{"compound": "Au-Cu-Ga compound Au5Cu4Ga2", "space_group": "C2/m", "system": "(100) surface plane, 8.6 Å thin film", "method": "HSE06", "calculated band gap [eV]": 0.0}
{"compound": "BaLa3", "system": "(11-20) film, about 11 Å thick, with Sr for the outermost Ba", "method": "HSE06", "calculated band gap [eV]": 0.0}
{"compound": "C2 Nb1 Si1 (100) surface", "space_group": "Pmn2_1", "system": "4.8 Å thin film", "method": "HSE06", "calculated band gap [eV]": 0.0}
{"compound": "Pd-Au-Al compound Pd2Au2Al", "space_group": "I4/mmm", "method": "HSE06", "calculated band gap [eV]": 0.0}